DFT results

C22H28I4N4O2PtS2 (P-1) by r²SCAN+rVV10 -> n(N 2p) per atom summed over filled states 3.4, normalized first moment of the occupied N 2p projected density of states about the VBM -6.37 eV, n(H 1s) per atom summed over filled states 0.7, normalized first moment of the occupied H 1s projected density of states about the VBM -5.85 eV, n(Pt 5d) per atom summed over filled states 8.8, normalized first moment of the occupied Pt 5d projected density of states about the VBM -2.27 eV
LaHfPd₂ intermetallic (R3̄m) by r²SCAN -> n(La 5d) per atom summed over filled states 2.1, occupied La 5d band centre relative to E_F -2.00 eV, n(La 4f) per atom summed over filled states 0.1, occupied La 4f band centre relative to E_F -1.88 eV, n(Hf 5d) per atom summed over filled states 2.7, occupied Hf 5d band centre relative to E_F -2.26 eV
Ho₅Pd₂In₄ intermetallic (Pbam) by r²SCAN -> n(Ho 5d) per atom summed over filled states 2.1, occupied Ho 5d band centre relative to E_F -2.26 eV, n(Pd 4d) per atom summed over filled states 9.2, occupied Pd 4d band centre relative to E_F -3.73 eV, n(In 5s) per atom summed over filled states 1.1, occupied In 5s band centre relative to E_F -5.84 eV
ScNiPdIn (F-43m) by r²SCAN -> n(Sc 3d) per atom summed over filled states 1.8, occupied Sc 3d band centre relative to E_F -2.39 eV, n(Ni 3d) per atom summed over filled states 8.9, occupied Ni 3d band centre relative to E_F -1.65 eV, n(Pd 4d) per atom summed over filled states 9.3, occupied Pd 4d band centre relative to E_F -3.59 eV
Ti₄V₉ intermetallic (R3̄m) by r²SCAN -> n(Ti 3d) per atom summed over filled states 2.9, occupied Ti 3d band centre relative to E_F -0.98 eV, n(V 3d) per atom summed over filled states 4.0, occupied V 3d band centre relative to E_F -1.21 eV
langasite-type Ba₃Ga₃NbSi₂O₁₄ by r²SCAN -> n(Ba 5p) per atom summed over filled states 5.9, normalized first moment of the occupied Ba 5p projected density of states about the VBM -9.86 eV, n(Ga 4s) per atom summed over filled states 0.5, normalized first moment of the occupied Ga 4s projected density of states about the VBM -5.65 eV, n(Ga 4p) per atom summed over filled states 0.8, normalized first moment of the occupied Ga 4p projected density of states about the VBM -3.36 eV
lanthanum ruthenium germanide LaRu₄Ge₆ (I4̄2m) by r²SCAN -> n(Ge 4s) per atom summed over filled states 1.4, occupied Ge 4s band centre relative to E_F -8.44 eV, n(Ge 4p) per atom summed over filled states 2.5, occupied Ge 4p band centre relative to E_F -3.00 eV
MgPt6Cu (Fm-3m) by r²SCAN -> n(Pt 5d) per atom summed over filled states 9.0, occupied Pt 5d band centre relative to E_F -3.42 eV, n(Cu 3d) per atom summed over filled states 9.7, occupied Cu 3d band centre relative to E_F -2.30 eV
Ba2Pd4PtSn3 (P-4m2) by r²SCAN -> n(Ba 5p) per atom summed over filled states 6.0, occupied Ba 5p band centre relative to E_F -13.31 eV, n(Pd 4d) per atom summed over filled states 9.4, occupied Pd 4d band centre relative to E_F -3.04 eV, n(Pt 5d) per atom summed over filled states 9.3, occupied Pt 5d band centre relative to E_F -2.27 eV
scandium ruthenium rhodium silicide ScRuRhSi (F4̄3m) by r²SCAN -> n(Sc 3d) per atom summed over filled states 1.9, occupied Sc 3d band centre relative to E_F -3.27 eV, n(Ru 4d) per atom summed over filled states 7.5, occupied Ru 4d band centre relative to E_F -2.86 eV, n(Rh 4d) per atom summed over filled states 8.3, occupied Rh 4d band centre relative to E_F -3.65 eV
LaYPd₃ intermetallic (Cmcm) by r²SCAN -> n(Pd 4d) per atom summed over filled states 9.3, occupied Pd 4d band centre relative to E_F -3.13 eV
Sr₂LaGa₄ intermetallic (Immm) by r²SCAN -> n(Ga 4p) per atom summed over filled states 2.6, occupied Ga 4p band centre relative to E_F -1.72 eV
Rb2InGaBr6 (Fm-3m) by r²SCAN+rVV10 -> n(Rb 4p) per atom summed over filled states 6.0, normalized first moment of the occupied Rb 4p projected density of states about the VBM -11.16 eV, n(In 5s) per atom summed over filled states 1.0, normalized first moment of the occupied In 5s projected density of states about the VBM -6.90 eV, n(In 5p) per atom summed over filled states 1.5, n(Ga 4s) per atom summed over filled states 1.8
Cs₃K₂AuBi₂ intermetallic (R3̄m) by r²SCAN+rVV10 -> n(Cs 5p) per atom summed over filled states 6.0, normalized first moment of the occupied Cs 5p projected density of states about the VBM -9.97 eV, n(K 3p) per atom summed over filled states 6.0, normalized first moment of the occupied K 3p projected density of states about the VBM -15.06 eV, n(Au 5d) per atom summed over filled states 9.8, normalized first moment of the occupied Au 5d projected density of states about the VBM -3.67 eV
Ba₄MgSb₃O₁₂ (Im3̄m) by r²SCAN -> n(O 2p) per atom summed over filled states 5.1, occupied O 2p band centre relative to E_F -4.90 eV
scandium magnesium sulfide Sc₂MgS (R3m) by r²SCAN -> n(Sc 3d) per atom summed over filled states 2.0, occupied Sc 3d band centre relative to E_F -1.88 eV, n(S 3p) per atom summed over filled states 4.7, occupied S 3p band centre relative to E_F -5.43 eV